{"formula": "NiAs₂S₄", "sg": "P2₁/c", "xc": "an optimally tuned hybrid (PBE-based)", "tuned SR EXX fraction [%]": 23.9, "Wannier function spread (tuning orbital) [Å²]": 2.26}
{"formula": "ZnGa₂GeN₄", "sg": "Pmn2₁", "xc": "an optimally tuned hybrid (PBE-based)", "tuned SR EXX fraction [%]": 21.9, "Wannier function spread (tuning orbital) [Å²]": 1.58}